First-principles data

r²SCAN+rVV10, against HSE06's band edges predicts that the Li_Zn defect in S3SeZn4 (P-43m) has an acceptor transition level relative to the valence band maximum of 0.43 eV and a min(ET − EV, EC − ET) for the deepest defect level of 0.43 eV.
a hydrogen-like model (on r²SCAN+rVV10's band mass) predicts that the v_Cu defect in BeCu2GeS4 (I-42m) (remark: a hydrogen-like estimate) has an acceptor transition level relative to the valence band maximum of 0.09 eV and a min(ET − EV, EC − ET) for the deepest defect level of 0.09 eV.
r²SCAN, against HSE06's band edges gives the N_O defect in Cu2GaO4Sc (P2/m) an acceptor transition level relative to the valence band maximum of 0.66 eV, a min(ET − EV, EC − ET) for the deepest defect level of 0.66 eV, an acceptor PL peak energy of 1.76 eV and a defect capture barrier Eb (classical) of 1.57 eV.
r²SCAN, against HSE06's band edges predicts that the P_S defect in BeS3Zn2 (Cmc21) has an acceptor transition level relative to the valence band maximum of 1.07 eV, a min(ET − EV, EC − ET) for the deepest defect level of 1.07 eV, an acceptor PL peak energy of 2.78 eV and a defect capture barrier Eb (classical) of 4.49 eV.
r²SCAN, against HSE06's band edges predicts that the Si_V defect in lanthanum vanadate (Cmce) has an acceptor transition level relative to the valence band maximum of 1.66 eV and a min(ET − EV, EC − ET) for the deepest defect level of 1.66 eV.
a hydrogen-like model (on r²SCAN's band mass) gives interstitial H in Cu4Al4TeS7 (Pm) (remark: a hydrogen-like estimate) an acceptor transition level relative to the valence band maximum of 0.11 eV and a min(ET − EV, EC − ET) for the deepest defect level of 0.11 eV.
r²SCAN+rVV10, against HSE06's band edges predicts that the S_Cl defect in As2Cl9Rb2Tl (P-3m1) has an acceptor transition level relative to the valence band maximum of 0.72 eV, a min(ET − EV, EC − ET) for the deepest defect level of 0.72 eV and a defect capture barrier Eb (classical) of 1.08 eV.
r²SCAN+rVV10, against HSE06's band edges predicts that the Zn_In defect in CsInTe2 (C2/c) has an acceptor transition level relative to the valence band maximum of 0.83 eV and a min(ET − EV, EC − ET) for the deepest defect level of 0.83 eV.
r²SCAN+rVV10, against HSE06's band edges predicts that the Na_Sr defect in Ca2I2SrTe2 (R-3m) has an acceptor transition level relative to the valence band maximum of 0.40 eV, a min(ET − EV, EC − ET) for the deepest defect level of 0.40 eV, a peak emission energy Eem of the defect of 2.31 eV and a defect capture barrier Eb (classical) of 4.91 eV.
r²SCAN+rVV10, against HSE06's band edges predicts that Li on Zn's site in CdZn2O3 (Cmc21) has an acceptor transition level relative to the valence band maximum of 0.18 eV and a min(ET − EV, EC − ET) for the deepest defect level of 0.18 eV.
r²SCAN+rVV10, against HSE06's band edges gives the C_N defect in zinc-blende boron nitride an acceptor transition level relative to the valence band maximum of 1.29 eV and a depth of the deepest carbon defect level of 1.29 eV.
r²SCAN, against HSE06's band edges gives the Zr_Nb defect in Cu2LiNbS4 (P31) an acceptor transition level relative to the valence band maximum of 0.93 eV, a min(ET − EV, EC − ET) for the deepest defect level of 0.93 eV, an acceptor PL peak energy of 1.81 eV and a defect capture barrier Eb (classical) of 15.03 eV.
r²SCAN, against HSE06's band edges gives the v_Tl defect in LaMo2O8Tl (I-4) an acceptor transition level relative to the valence band maximum of 0.77 eV and a min(ET − EV, EC − ET) for the deepest defect level of 0.77 eV.
r²SCAN, against HSE06's band edges gives the Ca_Y defect in Br12I7IrLi2O14Y14 (P-1) an acceptor transition level relative to the valence band maximum of 0.50 eV, a min(ET − EV, EC − ET) for the deepest defect level of 0.50 eV, an acceptor PL peak energy of 1.19 eV and a defect capture barrier Eb (classical) of 0.70 eV.
r²SCAN, against HSE06's band edges gives the Li_Zn defect in Al4CuGa3N24V6Zn10 (P1) an acceptor transition level relative to the valence band maximum of 0.29 eV, a min(ET − EV, EC − ET) for the deepest defect level of 0.29 eV, an acceptor PL peak energy of 1.71 eV and a defect capture barrier Eb (classical) of 3.52 eV.
r²SCAN, against HSE06's band edges gives the Li_Mg defect in AsCuMgO4 (Cmcm) an acceptor transition level relative to the valence band maximum of 0.78 eV and a min(ET − EV, EC − ET) for the deepest defect level of 0.78 eV.
a hydrogen-like model (on r²SCAN's band mass) gives interstitial H in NiHfS2 (P3m1) (remark: a hydrogen-like estimate) an acceptor transition level relative to the valence band maximum of 0.01 eV and a min(ET − EV, EC − ET) for the deepest defect level of 0.01 eV.